DFT results

| Compound | Symmetry | System | Functional | Result |
|---|---|---|---|---|
| CuGe2O5 | Pmma | temperature: 300 | Boltzmann equation in r2SCAN+rVV10 | r2SCAN average phonon linewidth-to-frequency ratio at room temperature 1.4 %; fractional contribution of intermode tunnelling to κ_ph at room temperature from the phonon Boltzmann equation in r2SCAN 1.98 % |
| Pt2TiO6 | C2/m | temperature: 300 | Boltzmann equation in r2SCAN | r2SCAN average phonon linewidth-to-frequency ratio at room temperature 3.1 %; fractional contribution of intermode tunnelling to κ_ph at room temperature from the phonon Boltzmann equation in r2SCAN 2.43 % |
| Ca4ZnAl2Si3Te2 | P63/mmc | temperature: 300 | Boltzmann equation in r2SCAN | r2SCAN average phonon linewidth-to-frequency ratio at room temperature 1.0 %; fractional contribution of intermode tunnelling to κ_ph at room temperature from the phonon Boltzmann equation in r2SCAN 4.07 % |
| CaEuB12O8N8 | C2 | temperature: 300 | Boltzmann equation in r2SCAN | r2SCAN average phonon linewidth-to-frequency ratio at room temperature 1.6 %; fractional contribution of intermode tunnelling to κ_ph at room temperature from the phonon Boltzmann equation in r2SCAN 6.81 % |
| BaLa2Mn4As4O2 | I4/mmm | temperature: 300 | Boltzmann equation in r2SCAN | r2SCAN average phonon linewidth-to-frequency ratio at room temperature 1.1 %; fractional contribution of intermode tunnelling to κ_ph at room temperature from the phonon Boltzmann equation in r2SCAN 2.15 % |
| Ta2O5 (tantala) | C2/c | temperature: 300 | Boltzmann equation in r2SCAN | r2SCAN average phonon linewidth-to-frequency ratio at room temperature 3.1 %; fractional contribution of intermode tunnelling to κ_ph at room temperature from the phonon Boltzmann equation in r2SCAN 10.56 % |
| NaTaW2Si6N12 | P63/mcm | temperature: 300 | Boltzmann equation in r2SCAN | r2SCAN average phonon linewidth-to-frequency ratio at room temperature 0.4 %; fractional contribution of intermode tunnelling to κ_ph at room temperature from the phonon Boltzmann equation in r2SCAN 1.77 % |
| Cu2FeInSe4 | P-4m2 | temperature: 300 | Boltzmann equation in r2SCAN | r2SCAN average phonon linewidth-to-frequency ratio at room temperature 2.6 %; fractional contribution of intermode tunnelling to κ_ph at room temperature from the phonon Boltzmann equation in r2SCAN 1.45 % |
| Tl2GeTe3 | Pnma | temperature: 300 | Boltzmann equation in r2SCAN | r2SCAN average phonon linewidth-to-frequency ratio at room temperature 8.5 % |
| Sc2S3 (scandium(III) sulfide) | P63/m | temperature: 300 | Boltzmann equation in r2SCAN | r2SCAN average phonon linewidth-to-frequency ratio at room temperature 1.6 %; fractional contribution of intermode tunnelling to κ_ph at room temperature from the phonon Boltzmann equation in r2SCAN 11.18 % |
| Ho6ReO12 | P21/c | temperature: 300 | Boltzmann equation in r2SCAN | r2SCAN average phonon linewidth-to-frequency ratio at room temperature 3.9 %; fractional contribution of intermode tunnelling to κ_ph at room temperature from the phonon Boltzmann equation in r2SCAN 50.13 % |